First-principles data

Task: estimate the DFT-r2SCAN result for monoclinic ordered Cd0.25Hg0.25Zn0.5S [Cm] (+0.75% uniaxial strain along [010]).
Answer: lowest optical phonon at the zone centre (negative if imaginary) 27.03 cm⁻¹, mean electronic relative permittivity 6.099 and long-wavelength refractive index (mean over directions) 2.470

Q: What does DFT-HSE06 give for trigonal CoLaO6Po [P312]?
A: The lowest optical phonon at the zone centre (negative if imaginary) is 113.8 cm⁻¹.

Task: estimate the DFT-HSE06 result for tetragonal ScFeGa5 intermetallic [P4/mmm].
Answer: lowest optical phonon at the zone centre (negative if imaginary) 96.40 cm⁻¹

Task: estimate the DFT-PBEsol result for trigonal C2Hf3N [P-3m1] (+3.6% shear strain between [0001] and [1-100]).
Answer: lowest optical phonon at the zone centre (negative if imaginary) 102.2 cm⁻¹

Task: estimate the DFT-r2SCAN result for trigonal Ni2Ga2Al intermetallic [P-3m1] (-1% biaxial strain in the (0001) plane).
Answer: lowest optical phonon at the zone centre (negative if imaginary) 155.8 cm⁻¹

Task: estimate the PET-OMat-S+D3(BJ) (machine-learned potential) result for γ-InSe [R3m].
Answer: lowest optical phonon at the zone centre (negative if imaginary) 39.27 cm⁻¹

Q: What does DFT-PBEsol give for tetragonal CoRh2Pt intermetallic [I-4m2] (on the lattice of RuRh2Pt)?
A: The lowest optical phonon at the zone centre (negative if imaginary) is 133.5 cm⁻¹.

Q: What does r2SCAN+rVV10 give for monoclinic Br4OTlW [C2/m] (-0.8% biaxial strain in the (100) plane)?
A: The lowest optical phonon at the zone centre (negative if imaginary) is 38.70 cm⁻¹.

Task: estimate the DFT-PBEsol result for Hf3SnO8 [I-42m] (+2.4% biaxial strain in the (001) plane).
Answer: lowest optical phonon at the zone centre (negative if imaginary) 45.50 cm⁻¹, mean electronic relative permittivity 5.228, long-wavelength refractive index (mean over directions) 2.286 and birefringence (extraordinary less ordinary index) -0.134

Q: What does PET-OMat-S (machine-learned potential) give for tetragonal Fe7CoN2 (iron cobalt nitride) [I4/mmm]?
A: The lowest optical phonon at the zone centre (negative if imaginary) is 89.20 cm⁻¹.

Q: What does DFT-r2SCAN give for rhombohedral ordered In0.2Al0.8Sb0.8As0.2 [R3m]?
A: The lowest optical phonon at the zone centre (negative if imaginary) is 32.44 cm⁻¹.

Q: What does PET-MAD-S 1.6 (machine-learned potential) give for orthorhombic ordered Mo0.5W1.5Ta [Amm2]?
A: The lowest optical phonon at the zone centre (negative if imaginary) is 107.5 cm⁻¹.

Task: estimate the DFT-HSE06 result for CaLu2AlO [P4/mmm].
Answer: lowest optical phonon at the zone centre (negative if imaginary) 96.40 cm⁻¹

Q: What does DFT-PBEsol give for orthorhombic PSeTi [Immm]?
A: The lowest optical phonon at the zone centre (negative if imaginary) is 137.7 cm⁻¹.

Task: estimate the r2SCAN+rVV10 result for trigonal Fe2Ga2S5 (iron gallium sulfide) [P-3m1] (+2.4% uniaxial strain along [11-20], other dimensions held) (remark: not the ground state).
Answer: lowest optical phonon at the zone centre (negative if imaginary) -581.4 cm⁻¹

Q: What does DFT-r2SCAN give for Si7C [Pmm2]?
A: The lowest optical phonon at the zone centre (negative if imaginary) is 139.4 cm⁻¹.

Task: estimate the DFT-r2SCAN result for K2SnTeO6 [R3].
Answer: lowest optical phonon at the zone centre (negative if imaginary) 131.9 cm⁻¹, mean electronic relative permittivity 3.010, long-wavelength refractive index (mean over directions) 1.735 and birefringence (extraordinary less ordinary index) -0.162

Task: estimate the DFT-r2SCAN result for orthorhombic CoPdNi4 intermetallic [Cmmm].
Answer: lowest optical phonon at the zone centre (negative if imaginary) 146.7 cm⁻¹

Q: What does DFT-HSE06 give for hexagonal YIr3B2 (yttrium iridium boride) [P6/mmm]?
A: The lowest optical phonon at the zone centre (negative if imaginary) is 61.77 cm⁻¹.

Q: What does DFT-HSE06 give for epsilon-Au3In (-3% uniaxial strain along [001])?
A: The lowest optical phonon at the zone centre (negative if imaginary) is 49.72 cm⁻¹.

Task: estimate the DFT-PBEsol result for monoclinic BCuO2 [C2/m].
Answer: lowest optical phonon at the zone centre (negative if imaginary) 131.2 cm⁻¹, mean lattice thermal conductivity at 300 K 37.99 W/(m K) and mean lattice thermal conductivity at 300 K with a single isotope of each element 38.86 W/(m K)

Task: estimate the DFT-PBEsol result for tetragonal LaPdIn3 intermetallic [I4mm].
Answer: lowest optical phonon at the zone centre (negative if imaginary) 41.61 cm⁻¹, resistivity from phonons at 300 K (in the basal plane) 28.30 μΩ cm, resistivity from phonons at 300 K (along c) 38.60 μΩ cm, electron-phonon coupling constant λ 0.555 and electrons' mean free path at 300 K 5.556 nm

Task: estimate the DFT-PBEsol result for rhombohedral ordered InP0.25As0.25Sb0.5 [R3m] (remark: metallic, and in good metals electrons carry most of the heat; the lattice part leaves out scattering by electrons, so may be too high).
Answer: lowest optical phonon at the zone centre (negative if imaginary) 27.76 cm⁻¹, mean lattice thermal conductivity at 300 K 7.602 W/(m K), lattice thermal conductivity across the c axis at 300 K 8.687 W/(m K) and mean lattice thermal conductivity at 300 K with a single isotope of each element 7.624 W/(m K)

Task: estimate the MACE-MPA-0 (machine-learned potential) result for tetragonal TaB2 (tantalum boride) [I41/amd].
Answer: lowest optical phonon at the zone centre (negative if imaginary) 155.9 cm⁻¹

Task: estimate the DFT-PBEsol result for trigonal Rb2ZrCl6 (rubidium zirconium chloride) [P-3m1].
Answer: lowest optical phonon at the zone centre (negative if imaginary) 21.85 cm⁻¹, mean electronic relative permittivity 3.148, long-wavelength refractive index (mean over directions) 1.774 and birefringence (extraordinary less ordinary index) -0.028

Q: What does DFT-PBEsol give for hcp Co [P63/mmc]?
A: The lowest optical phonon at the zone centre (negative if imaginary) is 163.8 cm⁻¹.

Task: estimate the MACE-MPA-0 (machine-learned potential) result for NiAs-type BiRh [P63/mmc].
Answer: lowest optical phonon at the zone centre (negative if imaginary) 87.28 cm⁻¹

Task: estimate the PET-MAD-S 1.6 (machine-learned potential) result for tetragonal LiCu2BiS4 (lithium copper bismuth sulfide) [I-42m] (+1.5% biaxial strain in the (001) plane, other dimensions held).
Answer: lowest optical phonon at the zone centre (negative if imaginary) 77.22 cm⁻¹

Task: estimate the DFT-HSE06 result for LaNi2Ga2 [I4/mmm] (on the lattice of LaAg2Ga2).
Answer: lowest optical phonon at the zone centre (negative if imaginary) -30.10 cm⁻¹

Task: estimate the DFT-PBEsol result for Li3Mg2BiO6 [C2/m].
Answer: lowest optical phonon at the zone centre (negative if imaginary) 129.2 cm⁻¹

Q: What does DFT-PBEsol give for tetragonal BrCs2F5KMo [I4mm] (+1.5% biaxial strain in the (001) plane)?
A: The lowest optical phonon at the zone centre (negative if imaginary) is 48.86 cm⁻¹.

Task: estimate the PET-MAD-S 1.6 (machine-learned potential) result for hexagonal ordered Si0.5Ge0.5 [P63mc] (+1% biaxial strain in the (10-10) plane, other dimensions held).
Answer: lowest optical phonon at the zone centre (negative if imaginary) 65.27 cm⁻¹